Experimentally, Ga0.5In0.5As (alloy, F-43m) has a zone-centre LO phonon of 33.8 meV (film, 300 K, GaAs-like mode, infrared reflection). Within r2SCAN and r2SCAN+rVV10, chalcopyrite-ordered InGaAs2 is found to have a max. polar LO freq. of 275 cm-1.
Within r²SCAN, Ba3MgNb2O9 (P-3m1) is found to have a high-frequency dielectric constant of 4.49, a vibrational part of the static dielectric constant of 34.6, a refractive index of 2.12, a double refraction of 0.033, a below-gap reflectance of 0.129 and an electronic polarizability αe of 26.4 Å³ per formula unit.
EuHBr (P4/nmm) (at 300 K) was studied in r²SCAN, where its phonon frequency below which 50% of the heat is carried equals 66 cm-1 and its phonon frequency below which 90% of the heat is carried equals 106 cm-1.
MgZnSi2As4 (I-4) (at 600 K) was studied in r²SCAN, where its phonon frequency below which 50% of the heat is carried equals 47 cm-1 and its phonon frequency below which 90% of the heat is carried equals 115 cm-1.
Ba3SnO4 (Pmn2_1) was studied in r²SCAN, where its E_form equals -2.45 eV per atom.
Within PBEsol+U, BaMnSbF (P4/nmm) is found to have a static εr of 14.8.
CaMg2Al2N4 (Cm) was studied in r²SCAN, where its average LO phonon energy equals 62 meV.
hexagonal ZnIn2S4 (P-3m1) (at 300 K) was studied in r2SCAN+rVV10, where its phonon frequency below which 50% of the heat is carried equals 47 cm-1 and its phonon frequency below which 90% of the heat is carried equals 84 cm-1.
CB electrons in HoHO (F-43m) was studied in r2SCAN + spin-orbit coupling, where its Seebeck coefficient S at T = 300 K and doping concentration 1e+18 cm⁻³ equals -600 μV K⁻¹, its Seebeck coefficient S at T = 300 K and doping concentration 1e+19 cm⁻³ equals -402 μV K⁻¹, its Seebeck coefficient S at T = 300 K and doping concentration 1e+20 cm⁻³ equals -212 μV K⁻¹ and its Seebeck coefficient S at T = 300 K and doping concentration 1e+21 cm⁻³ equals -74 μV K⁻¹.
ZnMnAl4Se8 (P-4) was studied in r2SCAN+rVV10 and HSE06, where its static εr equals 8.0.
SbAsTe3 (C2/m) was studied in r2SCAN + spin-orbit coupling (remark: The undoped crystal's own electrons and holes change the coefficient by 10 μV/K or more up to 10¹⁸ per cm³ at 300 K, up to 10¹⁹ at 600 K and up to 10²⁰ at 900 K, and the second set's often at heavier doping and lower temperature too. Those values, of which some even have their sign reversed, hang on the gap, and on giving electrons and holes the same relaxation time. r2SCAN usually makes a gap too narrow. HSE06 gives these bands a gap of 0.35 eV), where its smallest principal value of intrinsic σ/τ at 300 K equals 0.060 ×10¹⁸ per Ω m s, its smallest principal value of intrinsic σ/τ at 600 K equals 0.85 ×10¹⁸ per Ω m s and its smallest principal value of intrinsic σ/τ at 900 K equals 2.8 ×10¹⁸ per Ω m s.
SrAu2Si2 (I4/mmm) was studied in r²SCAN, where its high-frequency edge of the phonon DOS equals 387 cm-1, its average phonon frequency ⟨ω⟩ equals 153 cm-1, its Debye characteristic temperature from the first moment of the phonon spectrum equals 293 K, its largest gap in the vibrational density of states (VDOS) equals 93 cm-1, its ZPE equals 28.4 meV per atom and its specific heat capacity at constant volume cV (T = 298 K) equals 0.218 J/(g K).